Calculated properties

At the transition-state theory on optB88-vdW//r2SCAN+rVV10 level, MoCl5 adsorbed on a full inhibitor layer of benzotriazole (bound by benzotriazole + OH* → C6H4N3* + H2O; 2.1 per nm²) on OH-terminated amorphous SiO2 (4.1 OH nm⁻²) (1.45 nm² cell, gas at 10 Pa) (remark: not checked against measurements; one patch of a glass that a learned potential made; the slab has a lower form; with estimated vibrations) shows a log10 of the equilibrium fractional coverage by the intact molecule, ignoring reactions (400 °C) of -5.7.